Calculated properties

formula; symmetry; system; theory; remark; result
PdAu₂Se; Cmcm; -; RPBE; on (001); "double layer's capacitance in RPBE 12.9 μF/cm²; potential of zero charge in RPBE 0.25 V"
Sc₂TiAs₂; P4/nmm; (001) facet; r2SCAN meta-GGA; -; surface energy 0.84 J/m²
AgZn₂O(BO₃); P2₁/c; -; HSE06 hybrid DFT; -; "calculated least direct gap 2.70 eV; calculated band gap with spin-orbit coupling 2.65 eV"
Fe3Ir8; C2/m; -; r2SCAN meta-GGA; -; "elongation of the equilibrium shape 1.02; flatness of the equilibrium shape 1.01; mean surface energy of the equilibrium shape 2.44 J/m²; formation energy of a 5 nm particle 0.181 eV per atom; sphericity of the equilibrium shape 0.91"
Ba₂Sn₃O₈; C2/m; -; r2SCAN meta-GGA; -; electronic permittivity by r2SCAN 3.52
Sr16MgCo7Nb8O48; R-3; -; r²SCAN+U; the magnetic order is undecided; net magnetic moment 0.01 μB per atom
NiRhSn₄; I422; -; r2SCAN meta-GGA; -; "surface energy of the lowest termination of the easiest face 0.52 J/m²; work function of the lowest termination of the easiest face 4.40 eV"
Pb2MoO5; C2/m; neutral O vacancy, O-rich; r²SCAN+rVV10; -; formation energy 4.07 eV